Calculated properties

According to optB88-vdW, WMo<sub>3</sub>S<sub>6</sub>Te<sub>2</sub> (Pm) has a ΔH<sub>f</sub> of -0.82 eV atom⁻¹.

At the PBEsol level, scheelite SrWO<sub>4</sub> (I4<sub>1</sub>/a) shows a calculated minimum direct band gap of 4.446 eV.

According to RPBE+D3, the (001) surface plane of β-BeO (4.0 Å film) has an electron affinity (EA) of 0.87 eV. Experimentally, BeO (P63mc) has an electron affinity of 1.5 eV.

According to RPBE, a sheet of Ti4S4TeSe3 (P3m1) (1 layer) (remark: doubtful: it includes the strain energy of another functional's geometry) has a ΔH<sub>f</sub> of -1.15 eV atom⁻¹.

At the HSE06@PBE level, a 2D sheet of Re<sub>3</sub>Se<sub>4</sub>Cl (P-1) (2 layers) shows a valence band maximum below the vacuum level of 6.67 eV.

According to PBE0@PBE, Li substituting for Na in NaBaPdH3 (P63/mmc) (1 in 6) has a calculated largest gap near E<sub>F</sub> of 3.035 eV and a calculated energy separation between the highest filled and lowest empty states of 3.035 eV.

At the PBEsol level, the (11-20) surface of MgCdSTe (P3m1) (8.6 Å film) shows a valence band maximum below the vacuum level of 5.85 eV.

At the PW91 level, a neutral Ta vacancy (V<sub>Ta</sub>) (site 1 of 3) in Ta<sub>3</sub>NbO<sub>10</sub> (Amm2) (28-atom cell, from the pure elements) (remark: doubtful: it includes the strain energy of another functional's geometry) shows an energy of formation of 18.83 eV.